First-principles data

PBEsol gives MgHfPd2 (space group Fm-3m) (+1% (111) biaxial strain) a density of states N(E) averaged over approximately E_F ± 0.2 eV of 0.577 states/eV per atom, a mean carrier speed at the Fermi energy of 6.043 10⁵ m/s, an E(ε) − E(0) of 2.301 meV/atom and a mean in-plane stress σ_∥ (positive = tensile) of 2.217 GPa.

PET-OMAD-S (machine-learned potential) predicts that W3TiSi8 (space group P4/mmm) has a lowest ω_opt(Γ) (< 0 if imaginary) of 81.95 cm^-1.

HSE06 gives CsAsSTe (space group R3m) an average volume per atom of 30.3 Å^3/atom.

PET-OMat-S (machine-learned potential) predicts that La2Rh4ZnIn5 (space group Cmmm) has a Debye temperature derived from elastic moduli of 225.4 K.

PBEsol predicts that CsZn4BiAs2 (space group P4/mmm) has a density of states N(E) averaged over approximately E_F ± 0.2 eV of 0.157 states/eV per atom.

PBEsol predicts that LiVI3 (space group P63/mmc) (remark: not the ground state) has a maximum local spin moment of 2.657 μ_B.

SCAN+rVV10 predicts that ordered Mg0.4Cd0.6S (space group Cm) (remark: doubtful: it includes the strain energy of another functional's geometry) has a formation energy from the elements of -1.15 eV per atom.

HSE06 predicts that BaAg2Al3 (space group P6/mmm) has an average volume per atom of 21.7 Å^3/atom.

HSE06 gives HfNb5Pd2 (space group Immm) (+1% (100) biaxial strain) an average volume per atom of 17.5 Å^3/atom.

PBEsol gives KCd2InSe2S2 (space group Fmm2) (remark: doubtful) a relative permittivity ε_r (electronic contribution, averaged over directions) of 6.221 and a directionally averaged long-wavelength refractive index of 2.494.

OFR2 gives HfNbMo3 (space group R3m) an average volume per atom of 16.7 Å^3/atom.

r2SCAN gives Cu2HgGeTe2SSe (space group Cm) (+2.4% uniaxial strain along [001]) a largest Ge–ligand distance in the first coordination shell of 2.612 Å and a ⟨ε_⊥⟩ of -0.725 %.